Computed values

According to r2SCAN meta-GGA, K2Bi3Pb [R-3m] (remark: doubtful: the cell and its end members may not have kept one structure) has a ΔE_mix vs. Fd3̄m KBi₂ and Fd3̄m KPb₂ of -9.939 meV/atom.
At the GGA-PBE level, CoIrRu₂(100) surface [I4/mmm, tetragonal] (7.4 Å film) shows an E_vac − E_F of 5.07 eV.
According to r2SCAN meta-GGA, fcc La [Fm3̄m, cubic] has a lattice parameter a of 5.276 Å, a theoretical density of 6.282 g cm⁻³, an avg. NN distance r_NN of 3.731 Å and a minimum nearest-neighbour distance of 3.731 Å. In experiments on La (Fm-3m), a = 5.29 Å (fcc, powder, 298 K, minority phase in V-Fe-Ti-Cr-La alloy, 5 at% La, XRD Rietveld refinement) and the density is 6.19 g/cm³ (β (fcc, A1), phase stable above 310 C).
According to r2SCAN+D3(BJ), a sheet of W2SSe3 [C2/m] (1 layer) (remark: doubtful) has an E_vac − E_VBM of 5.59 eV.
According to PET-OMat-S (machine-learned potential), Mn₂Sb(100) surface [P4/nmm, tetragonal] (7.7 Å film) (remark: not the ground state; doubtful: the cells may differ in a second way, such as a distortion that only some of them made, so their differences needn't come from the stated change) has a surface energy of 1.02 J m⁻².
At the r2SCAN meta-GGA level, YRu3B2 [P6/mmm] shows an electronic DOS in a window of about ±0.4 eV centered on the Fermi energy of 0.614 states/eV per atom.
According to GGA-PBEsol, a (111) film of W (about 7 Å thick, with Ta for the outermost W) has an E_vac − E_F of 3.71 eV.
According to revPBE, fcc Co(001) surface (5.2 Å film) has a computed band gap of 0.00 eV. In experiments on bulk Co (A1, Fm-3m), the band gap is 0 eV (metallic, no gap).
At the GGA-PBE level, BaBiClO₂(100) surface [Cmcm, orthorhombic] (8.7 Å film) shows an electron affinity (EA) of 3.09 eV.
At the GGA-PBE level, a film with its surfaces parallel to the (111) planes of Ag (about 7 Å thick, with Pt for the outermost Ag) shows an electronic DOS in a window of about ±0.2 eV centered on the Fermi energy of 1.225 states/eV per atom.
At the GGA-PBEsol level, BCoNi(010) surface [Ima2, orthorhombic] (4.9 Å film) shows a surface energy of 3.23 J m⁻².
At the GGA-PBEsol level, HfSi₈Ta₃Ti₄ [Pmm2, orthorhombic] (remark: doubtful: it includes the strain energy of another functional's geometry) shows a ΔE_mix vs. Pmm2 Ta₃Ti₅Si₈ and Pmm2 Ta₃Hf₅Si₈ of 9.300 meV/atom.
At the GGA-PBE level, the (11-20) surface of VWCN [R3m] (9.1 Å film) shows a surface energy of 2.11 J m⁻².
At the GGA-PBE level, a neutral Zn vacancy defect (Vac_Zn) in Au₂O₄SiZn [P3̄m1, trigonal] (32-atom cell, from the pure elements) shows a formation enthalpy of 4.68 eV.
At the PET-OMat-S (machine-learned potential) level, Cd₂Hg₂S₅Zn [Imm2, orthorhombic] shows a frequency of the lowest Γ-point optical mode (negative values denote imaginary frequencies) of 24.41 cm⁻¹.
According to GGA-PBEsol, 1T-NiTe₂(101̄0) surface [P3̄m1, trigonal] (13.3 Å film) has an electronic DOS in a window of about ±0.2 eV centered on the Fermi energy of 0.545 states/eV per atom.